First-principles data

Calculations on a Zn atom (neighbours O at 1.90, 1.91 and 1.94 Å; nearest metal Ga at 3.04 Å; 4.52 Å from the defect) at an O vacancy with one H 2.9 Å away (charge 0; as H on metal; the missing O was bonded to 3 Ga; the metals nearest to the vacant site are Ga at 1.7 Å, Ga at 1.8 Å, Ga at 2.2 Å, Ga at 3.4 Å and Ga at 3.4 Å) in gallium zinc oxide (amorphous, 5 Ga per 1 Zn) with HSE06 on r2SCAN geometries (remark: a learned potential made the glass; this form is never the stable one in HSE06) yield a s contribution to the local spin moment in the PAW sphere of 0.003 electrons, a p-electron spin moment of the atom within its PAW sphere of 0.003 electrons and a net spin of d character in the atom's projector augmented-wave sphere of 0.002 electrons.

Calculations on an In atom (neighbours O at 2.02, 2.03, 2.09 and 2.13 Å; nearest metal Zn at 3.19 Å; 5.48 Å from the defect) at an O vacancy with one H 3.4 Å away (charge 0; as H on metal; the missing O was bonded to 1 Ga and 3 Zn; the metals nearest to the vacant site are Zn at 1.8 Å, Ga at 1.8 Å, Zn at 2.9 Å, Zn at 3.4 Å and Zn at 3.4 Å) in amorphous InGaZnO_x (In/Ga/Zn molar ratio 1/1/2) with DFT (r2SCAN) (remark: a learned potential made the glass; this form is never the stable one in HSE06) yield a s contribution to the local spin moment in the PAW sphere of 0.001 electrons, a p-electron spin moment of the atom within its PAW sphere of 0.001 electrons and a net spin of d character in the atom's projector augmented-wave sphere of 0.000 electrons.

Calculations on an O atom (neighbours Ga at 1.85 Å (which has 3 O), Ga at 1.91 Å (4 O), Ga at 2.04 Å (5 O); 2.05 Å from the defect) at an O vacancy with one H 2.0 Å away (charge 0; as H on metal; the missing O was bonded to 2 Ga and 1 Zn; the metals nearest to the vacant site are Ga at 1.6 Å, Zn at 2.1 Å, Ga at 2.3 Å, Ga at 3.1 Å and Zn at 3.1 Å) in amorphous InGaZnO_x (In/Ga/Zn molar ratio 1/2/1) with DFT (r2SCAN) (remark: a learned potential made the glass; this form is never the stable one in HSE06) yield a s contribution to the local spin moment in the PAW sphere of 0.004 electrons and a p-electron spin moment of the atom within its PAW sphere of 0.042 electrons.

With HSE06 on r2SCAN geometries, we obtain for an O atom (neighbours Ga at 1.83 Å (which has 4 O), Ga at 2.00 Å (4 O), In at 2.22 Å (6 O); 5.35 Å from the defect) at an O vacancy holding one H (charge 0; as H on metal; the missing O was bonded to 1 Ga and 3 Zn; nearest metals Zn at 1.5 Å, Ga at 2.0 Å, Zn at 2.5 Å, Ga at 3.1 Å and Zn at 3.1 Å) in amorphous InGaZnO_x (In/Ga/Zn molar ratio 1/3/6) (remark: a learned potential made the glass; this form is never the stable one in HSE06) a s contribution to the local spin moment in the PAW sphere of 0.005 electrons and a p-electron spin moment of the atom within its PAW sphere of 0.051 electrons.

With HSE06 on r2SCAN geometries, we obtain for an In atom (neighbours O at 2.14, 2.14, 2.20, 2.22 and 2.31 Å; nearest metal Zn at 3.06 Å; 2.12 Å from the defect) at an O vacancy with one H 4.3 Å away (charge 0; as H on metal; the missing O was bonded to 3 Ga; the metals nearest to the vacant site are Ga at 1.7 Å, Zn at 2.0 Å, In at 2.1 Å, Ga at 3.1 Å and Zn at 3.4 Å) in amorphous InGaZnO_x (In/Ga/Zn molar ratio 1/4/1) (remark: a learned potential made the glass; this form is never the stable one in HSE06) a s contribution to the local spin moment in the PAW sphere of 0.035 electrons, a p-electron spin moment of the atom within its PAW sphere of 0.032 electrons and a net spin of d character in the atom's projector augmented-wave sphere of 0.011 electrons.

Calculations on a Ga atom (neighbours O at 1.84, 1.84 and 1.87 Å; H at 1.62 Å; nearest metal Ga at 3.01 Å; 1.62 Å from the defect) at an O vacancy holding one H (charge 0; as H on metal; the missing O was bonded to 1 In, 1 Ga and 2 Zn; nearest metals Ga at 2.0 Å, In at 2.1 Å, Zn at 2.1 Å, Ga at 2.9 Å and Zn at 3.3 Å) in amorphous InGaZnO4 (cooled at 3 K/ps) with DFT (r2SCAN) (remark: a learned potential made the glass; this form is never the stable one in HSE06) yield a s contribution to the local spin moment in the PAW sphere of 0.007 electrons, a p-electron spin moment of the atom within its PAW sphere of 0.009 electrons and a net spin of d character in the atom's projector augmented-wave sphere of 0.001 electrons.

With HSE06 on r2SCAN geometries, we obtain for an In atom (neighbours O at 2.06, 2.13, 2.16, 2.17 and 2.25 Å; nearest metal Zn at 3.05 Å; 5.23 Å from the defect) at an O vacancy holding one H (charge 0; as H on metal; the missing O was bonded to 2 Ga and 1 Zn; nearest metals Ga at 1.7 Å, Zn at 1.9 Å, Ga at 2.3 Å, Zn at 3.0 Å and In at 3.4 Å) in amorphous In-Ga-Zn oxide (In:Ga:Zn = 2:1:2) (remark: a learned potential made the glass; it may ionize in a larger cell; this form is never the stable one in HSE06) a s contribution to the local spin moment in the PAW sphere of 0.006 electrons, a p-electron spin moment of the atom within its PAW sphere of 0.000 electrons and a net spin of d character in the atom's projector augmented-wave sphere of 0.000 electrons.

With LAK on r2SCAN geometries, we obtain for a Zn atom (neighbours O at 1.90 and 1.93 Å; nearest metal Zn at 2.59 Å; 2.83 Å from the defect) at an O vacancy holding one H (charge 0; as H on metal; the missing O was bonded to 1 Ga and 3 Zn; nearest metals Ga at 2.0 Å, Zn at 2.0 Å, Zn at 2.5 Å, Zn at 2.5 Å and Zn at 2.8 Å) in gallium zinc oxide (amorphous, 1 Ga per 2 Zn) (remark: a learned potential made the glass; this form is never the stable one in HSE06) a s contribution to the local spin moment in the PAW sphere of 0.080 electrons, a p-electron spin moment of the atom within its PAW sphere of 0.060 electrons and a net spin of d character in the atom's projector augmented-wave sphere of 0.006 electrons.

Calculations on an O atom (neighbours Ga at 1.80 Å (which has 3 O), Zn at 1.98 Å (5 O), Zn at 1.98 Å (5 O); 2.04 Å from the defect) at an O vacancy with one H 3.6 Å away (charge 0; as H on metal; the missing O was bonded to 2 Ga and 1 Zn; the metals nearest to the vacant site are Ga at 1.6 Å, Ga at 1.8 Å, Zn at 2.1 Å, Ga at 3.2 Å and Ga at 3.3 Å) in amorphous Ga-Zn oxide (Ga:Zn = 2:1) with HSE06 on r2SCAN geometries (remark: a learned potential made the glass; this form is never the stable one in HSE06) yield a s contribution to the local spin moment in the PAW sphere of 0.003 electrons and a p-electron spin moment of the atom within its PAW sphere of 0.066 electrons.

With HSE06 on r2SCAN geometries, we obtain for an In atom (neighbours O at 2.08, 2.10, 2.18 and 2.35 Å; H at 1.78 Å; nearest metal Zn at 3.07 Å; 1.78 Å from the defect) at an O vacancy with one H 2.7 Å away (charge 0; as H on metal; the missing O was bonded to 2 In and 2 Zn; the metals nearest to the vacant site are In at 2.0 Å, Zn at 2.0 Å, In at 2.2 Å, Zn at 2.7 Å and Ga at 3.6 Å) in amorphous InGaZnO_x (In/Ga/Zn molar ratio 5/1/6) (remark: a learned potential made the glass; this form is never the stable one in HSE06) a s contribution to the local spin moment in the PAW sphere of -0.003 electrons, a p-electron spin moment of the atom within its PAW sphere of 0.006 electrons and a net spin of d character in the atom's projector augmented-wave sphere of 0.007 electrons.

With DFT (r2SCAN), we obtain for an O atom (neighbours Zn at 1.93 Å (which has 3 O), Zn at 2.04 Å (4 O), Zn at 2.06 Å (5 O), In at 2.09 Å (5 O); 2.81 Å from the defect) at an O vacancy with one H 2.3 Å away (charge 0; as H on metal; the missing O was bonded to 1 In and 3 Zn; the metals nearest to the vacant site are Zn at 1.7 Å, Zn at 1.8 Å, Zn at 1.8 Å, In at 2.3 Å and Ga at 3.6 Å) in amorphous InGaZnO_x (In/Ga/Zn molar ratio 1/1/4) (remark: a learned potential made the glass; it may ionize in a larger cell; this form is never the stable one in HSE06) a s contribution to the local spin moment in the PAW sphere of 0.005 electrons and a p-electron spin moment of the atom within its PAW sphere of 0.053 electrons.

Calculations on a Ga atom (neighbours O at 1.89 and 1.92 Å; H at 1.58 Å; nearest metal Ga at 3.03 Å; 1.2 Å from the defect) with the most spin in its sphere at an O vacancy with one H 2.1 Å away (charge 0; as H on metal; the missing O was bonded to 2 Ga; the metals nearest to the vacant site are Ga at 1.2 Å, Ga at 2.2 Å, Ga at 3.2 Å, Ga at 3.5 Å and Ga at 3.5 Å) in amorphous-phase Ga2O3 with LAK on r2SCAN geometries (remark: a learned potential made the glass; this form is never the stable one in HSE06) yield a s contribution to the local spin moment in the PAW sphere of 0.081 electrons, a p-electron spin moment of the atom within its PAW sphere of 0.147 electrons and a net spin of d character in the atom's projector augmented-wave sphere of 0.005 electrons.